According to r²SCAN, Sc6Ir5Pt (space group Cmmm) has a volume per atom of 16.7 A^3/atom.
At the r2SCAN+D4 level, a NiAs-type aluminum phosphide(11-20) slab (d_slab = 10.7 Å) shows an E_vac − E_F of 5.72 eV.
At the HISS level, a sheet of SbSe2 (space group P-3m1) (5 layers) shows a calculated bandgap energy of 0.00 eV.
According to MS0, neutral H_i in monoclinic Ga2SSe2 (space group Cm) (30-atom cell, μ_i = μ_i(pure element)) (remark: doubtful: it includes the strain energy of another functional's geometry) has an energy of formation of 1.48 eV.
According to SOGGA, the (001) surface of Sc2TiO5 (space group Cmcm) (10.0 Å film) has an E_vac − E_CBM of 3.87 eV.
According to GGA-PBEsol, a tetragonal ordered Mg0.4Zn0.6Te(100) slab (space group I-4m2) (d_slab = 6.6 Å) has an E_vac − E_CBM of 3.77 eV.
According to MS-B86bl, trigonal Hf3W3C4Si2 (space group P3m1) has a DOS near E_F (about ±0.4 eV) of 0.412 states/eV per atom.
At the GGA-PBEsol level, Ga4Al6P2Sb3As5 (space group C2) (remark: doubtful: it relaxed to a cell whose proportions differ from the given one's by over 8%) shows a ΔH_f of -0.29 eV per atom.
At the HSE level, In_Sr in tetragonal Sr4GeS5 (space group I4) (1 in every 16 substituted) shows a cell spin magnetic moment of 1 μ_B and a largest on-site spin moment of 0.346 μ_B.
According to r²SCAN, the (001) surface plane of orthorhombic palladium gold indium antimonide (Pd6Au3In2Sb) (space group Immm) (d_slab = 12.9 Å) has a DOS near E_F (about ±0.2 eV) of 0.408 states/eV per atom.
At the r²SCAN level, O substituting for N (site 2 of 2) in Ga6N2PAs3 (space group P1) (1 in 4) shows a lattice parameter a of 3.822 Å, a b lattice parameter of 6.414 Å, a unit-cell parameter c of 9.769 Å, a ⟨d⟩ from the doped site to its 4 NNs of 2.249 Å and a volumetric strain based on volume per atom of 2.296 %.
At the PET-MAD-S 1.6 (machine-learned potential) level, the (0001) surface plane of trigonal In2Sn7 intermetallic (space group P-31m) (d_slab = 8.6 Å) shows a specific surface energy of 0.30 J m-2.
According to PET-MAD-S 1.6+D3(BJ) (machine-learned potential), monoclinic ordered Sr2Mg0.5Zn0.5Sb2 (space group Cm) has a volume per atom of 32.3 A^3/atom.
At the HSE level, Sn_Sb (site 3 of 5) in trigonal In2Ga4AsSb5 (space group P3m1) (1 in every 15 substituted) (remark: doubtful: a missing or small moment may come from starting with too little spin, or none) shows a cell spin magnetic moment of 0.000 μ_B and a largest on-site spin moment of 0.000 μ_B.
According to HISS, Be_Si in tetragonal Fe5B2Si (space group I4/mcm) (1 in every 4 substituted) has a DOS near E_F (about ±0.4 eV) of 0.221 states/eV per atom, a spin polarization P close to the Fermi level of -19.85 %, a cell spin magnetic moment of 52.13 μ_B and a largest on-site spin moment of 2.968 μ_B.
According to GGA-PBEsol, neutral Zr_S in triclinic zirconium sulfide (Zr5S2) (space group P-1) (28 atoms/cell) has a DOS near E_F (about ±0.4 eV) of 0.790 states/eV per atom.
At the r2SCAN+SOC level, neutral Vac_Rh in orthorhombic Ti2Rh intermetallic (space group Cmcm) (36 atoms/cell) shows a DOS near E_F (about ±0.4 eV) of 0.848 states/eV per atom.
At the rev-vdW-DF2 level, monoclinic CaPS3 (space group C2/m) shows a median ħω of optical transitions of 6.023 eV and a hole effective mass (harmonic mean over directions) of 1.235 m_0.
At the r²SCAN level, the (110) surface plane of tetragonal Sc5ZrAu4 intermetallic (space group P4/mmm) (d_slab = 9.4 Å) shows a mean NN distance of 2.833 Å, a film thickness measured between the outermost atomic centers of 7.465 Å and a shortest nearest-neighbor distance of 2.775 Å.
According to optPBE-vdW, Pb_Al in tetragonal Rh3Al intermetallic (space group I4/mmm) (1 in every 8 substituted) (remark: doubtful: it includes the strain energy of another functional's geometry) has a substitutional energy of 2.54 eV.
At the r2SCAN-L level, Zn substituting for Si (6-fold site) in BaSi4O9 (space group P-6c2) (1 in 8) shows a cell spin magnetic moment of 2 μ_B and a largest on-site spin moment of 0.211 μ_B.
According to WC, Hf3Nb3Si2 (space group R-3) has a DOS near E_F (about ±0.4 eV) of 1.022 states/eV per atom.
At the SevenNet-l3i5 (machine-learned potential) level, Mg4Zr4Pd7Pt (space group Cm) shows a polycrystalline shear wave velocity of 1.820 km/s and a θ_D from the mean sound velocity of 232.5 K.
At the LDA level, a monoclinic SrCF(010) slab (space group C2/m) (d_slab = 6.1 Å) shows an E_vac − E_CBM of 1.01 eV.